Simulation summary

When zinc on the iron site (Zn_Fe) (site 2 of 2) in HFeO₂ (P1, #1) (site fraction 1/16) is calculated with LDA+U, the calculated energy separation between the highest filled and lowest empty states is 0.449 eV.

When titanium on the calcium site (Ti_Ca) in sodalite-type C4A3 (site fraction 1/8) is calculated with DD-RSH-CAM, the calculated energy separation between the highest filled and lowest empty states is 4.072 eV, the total spin magnetic moment of the cell is 2 Bohr magnetons and the max. atomic spin moment m_s is 1.723 Bohr magnetons.

We ran LDA on SnGe₃SeTe₃ (Cm, #8) and found that its calculated energy separation between the highest filled and lowest empty states is 0.192 eV.

When zinc on the silicon site (Zn_Si) in ZrPdSi (Pnma, #62) (with 25% zinc) is calculated with r²SCAN+SOC, the calculated energy separation between the highest filled and lowest empty states is 0.000 eV.